Calculated properties

Si–N bond cleavage in SiH3-NHSiH3 (a cluster model of H-rich nitride or polysilazane) by HF2⁻ in aqueous solution, 1 M etchant, 3 more waters treated explicitly, associative channel by ωB97M-V/SMD//B3LYP-D4 (remark: this method missed its lab check) => ΔG of the reactant complex vs. separated reactants (25 °C) 26.4 kJ/mol, G(TS1) − G(separated reactants) for Si–F bond formation with H transfer at 25 °C 44.7 kJ/mol, ΔG of the adduct intermediate with respect to the separate reactants at 25 °C -10.9 kJ/mol, Gibbs free energy change from the separated reactants to the product complex at 25 °C -28.0 kJ/mol
dissociative electron ionisation of an isolated SiH2(NH2) molecule giving neutral SiH(NH2), H⁺ and 2 outgoing electrons by ωB97M-V//ωB97X-D3(BJ) (remark: not checked against measurements) => thermodynamic threshold (T = 0 K) 15.50 eV
InGaZnO4 (amorphous, quench rate = 3 K/ps), Zn atom (bonded to 5 O at 2.00 to 2.30 Å), sample 8, generated by quenching, no defect introduced by LAK on r2SCAN geometries (remark: such values missed their lab check; a learned potential made the glass) => ⁶⁷Zn NMR quadrupolar coupling parameter C_Q -21.0 MHz
MgO (Fm-3m), (311)-oriented surface, O atom 1.81 Å below the topmost atom on the Mg-terminated side of a relaxed 16.4 Å thick (1×1) slab, other side O-terminated, cleaved between planes 0.63 Å apart by r2SCAN (remark: may depend on the slab's thickness) => vertical shift from the bulk lattice site (positive towards the vacuum) 0.10 Å, lateral atomic relaxation from the bulk-truncated position 0.02 Å, QTAIM atomic charge -1.74 e, d_min(O-Mg) 2.081 Å, local magnetic moment 0.00 Bohr magnetons
SnF(OH)⁻ + OH channel of dissociative attachment to SnF(OH)2 in the gas phase by B2GP-PLYP-D3(BJ)//ωB97X-D3(BJ) (remark: not checked against measurements) => thermodynamic threshold (T = 0 K) 0.86 eV
Si-terminated fluorite NiSi2(111) with one surface Si vacancy per cell, slab cut with (Ni) as the second layer, 0.78 Å beneath the top one, surface area per cell 151 Å² by LAK + Boltzmann transport (remark: the same calculation in r2SCAN missed its lab check on pure metals) => 1 - p (0 for a specular surface) 0.607, slope of film resistivity versus inverse thickness per surface, thick-film limit 19.03 μΩ cm nm, per-defect diffuse scattering cross section 14.6 Å², rise in ρd above the clean-surface value, normalised to one defect per nm² 4.58 μΩ cm nm
amorphous oxide of In and Ga in the atomic ratio 1:5, H atom (neighbours Ga at 1.69 Å (which has 4 O), Ga at 1.82 Å (4 O); nearest O at 2.65 and 2.68 Å) at an O vacancy holding one H (charge 0; as H on metal; the missing O was bonded to 3 Ga; nearest metals Ga at 1.9 Å, Ga at 1.9 Å, Ga at 2.0 Å, Ga at 3.1 Å and Ga at 3.6 Å) by r2SCAN (remark: not checked against measurements; a learned potential made the glass; this form is never the stable one in HSE06) => ¹H Fermi contact hyperfine coupling 85.5 MHz, principal hyperfine parameter Aii of ¹H (smallest in magnitude) 78.2 MHz, ¹H HFCC (intermediate-magnitude principal component) 80.9 MHz, principal ¹H hyperfine coupling constant of greatest magnitude 97.3 MHz
isolated slab with 4 metal-atom layers built from bulk ferroelectric Pca21 HfO2 in the (011) orientation, bulk P ∥ c, clean slab by PBEsol on r2SCAN+rVV10 geometries (remark: not checked against measurements; includes the effect of the field from its faces' net charge; it may have no barrier to the lower form; only metastable) => surface excess energy per unit area relative to the parent crystal, averaged over both sides 1.747 J/m^2, energy with respect to the bulk monoclinic (P21/c) phase 1072.3 meV per cation